Q: What does r²SCAN give for the recoil ejection of AlF from the surface of fluorinated α-Al2O3(0001), with 15.3 bridging F per nm², then modified (O replaced by 2 F: 2.2 per nm²) (kick along the outward normal to the group AlF as a whole, which has 4 Al-F bonds to the surface and whose Al lies 1.34 Å below the highest atom, 1.37 nm² cell at 0 K)?
A: The mean length of its Al-F bonds to the surface (before the kick) is 1.80 Å, the Al-F bond length within the group (before the kick) is 1.64 Å, the total Bader charge of the group (before the kick) is 1.71 e, the Bader charge of the kicked Al (before the kick) is 2.54 e and the mean Bader charge of the F bonded to it (before the kick) is -0.86 e.